First-principles data

## AlGa2BAs4 (R3m, rhombohedral)
PET-OMAD-S (machine-learned potential) results
bulk modulus: 76 GPa

## AcSCl (F-43m, cubic), (111) plane strained biaxially by -1%
DFT (r2SCAN) results
lattice constant a: 7.041 Å
density: 5.607 g/cm³
mean distance to the nearest neighbour: 3.039 Å
shortest distance from Cl to its first shell of neighbours: 3.042 Å
longest distance from Cl to its first shell of neighbours: 3.068 Å
strain normal to the (111) plane: 1.189 %